Computed values

Crystal & Space group & Case & Functional & Total spin moment per cell [μ_B] & Maximum local spin moment [μ_B] \\
\hline
ordered Hf$_{0.5}$Zr$_{0.5}$GeO$_{4}$ & C2 & neutral point defect F$_{\mathrm{i}}$, calculated in a cell of 24 atoms & LDA & 1 & 0.250 \\